Simulation summary

PBE+U gives FeZn₂As₂O₈ (space group #14) a unit cell dimension a of 5.360 Å, a unit-cell edge length b of 8.671 Å, a c-axis lattice parameter of 9.088 Å and a conventional unit cell angle β of 119.9 °.